First-principles data

When the reaction O-H* + Ru(EtCp)(NC4H4) → O-Ru(NC4H4)* + EtCpH (Ru(EtCp)(NC4H4) = (ethylcyclopentadienyl)(pyrrolyl)ruthenium) on TiN(111) covered by a complete O layer continuing the N sublattice, with H on one third of the O atoms (0.93 nm² surface unit cell) is calculated with rev-vdW-DF2//r2SCAN+rVV10 (remark: not checked against measurements), the ΔE_rxn (separated reactants → adsorbed products) is 0.97 eV, the ΔEr for non-interacting reactants going to non-interacting products is 1.30 eV and the byproduct desorption energy, E_des is 0.33 eV.